DFT results

1. CrCaO2 [P4/mmm, #123]: derived from the RPA on the spins' coupling (on r2SCAN+U's orbitals) RPA stabilization energy of the lowest antiferro- or ferrimagnetic order over FM 359 meV per magnetic atom
2. BaFe2O3(OH)2·9H2O [P-1, #2]: derived from the RPA on the spins' coupling (on r2SCAN+U's orbitals) RPA stabilization energy of the lowest antiferro- or ferrimagnetic order over FM 252 meV per magnetic atom
3. MoLaO3 [Pnma, #62]: derived from the RPA on the spins' coupling (on r2SCAN+U's orbitals) RPA stabilization energy of the lowest antiferro- or ferrimagnetic order over FM 134 meV per magnetic atom
4. VOF [Pmn21]: derived from the RPA on the spins' coupling (on r2SCAN+U's orbitals) RPA stabilization energy of the lowest antiferro- or ferrimagnetic order over FM -14 meV per magnetic atom